First-principles data

PBEsol gives ordered Sn0.5Si0.5C (space group P-4m2) (biaxially strained by +1% in the (100) plane, cell otherwise fixed) (remark: without LO-TO splitting) a top optical phonon of 690 cm-1.

PET-MAD-S 1.6+D3(BJ) (machine-learned potential) predicts that Al5P4As (space group R3m) (remark: without LO-TO splitting) has a top optical phonon of 486 cm-1.

PBE gives HgSnCO (space group R3m) (+3.6% shear strain between [1-100] and [0001]) (remark: without LO-TO splitting) a top optical phonon of 572 cm-1.

r2SCAN gives L10 TiGa ((001)-plane biaxial strain: -2.4%) (remark: without LO-TO splitting) a top optical phonon of 274 cm-1.

GFN1-xTB (tight binding) predicts that wurtzite aluminum monophosphide ((0001)-plane biaxial strain: +2%) (remark: without LO-TO splitting) has a top optical phonon of 353 cm-1.

PET-OMAD-S (machine-learned potential) predicts that intermetallic KYCu10 (space group P6/mmm) (remark: without LO-TO splitting) has a top optical phonon of 281 cm-1.

PET-OMat-S (machine-learned potential) predicts that MnNi2Co (space group P3m1) (remark: without LO-TO splitting) has a top optical phonon of 280 cm-1.

MACE-MPA-0 (machine-learned potential) gives PbSi4C3Ge2 (space group I-4m2) (remark: doubtful: it relaxed to a cell whose proportions differ from the given one's by over 8%; without LO-TO splitting) a top optical phonon of 638 cm-1.